DFT results

Task: estimate the ωB97X-D3(BJ) result for the transition state of the gas-phase ligand exchange HfCl4 + SiH2Cl2 → HfHCl3 + SiHCl3 (singlet path, step 2 of 2).
Answer: imaginary frequency ν‡ (absolute value) 27 1/cm, length of the additional Hf-Cl bond between the two reactants 2.92 angstrom, Mayer bond order of the extra hafnium–chlorine bond connecting the two reactant fragments 0.19 and net charge of the first reactant fragment from Hirshfeld population analysis -0.12 e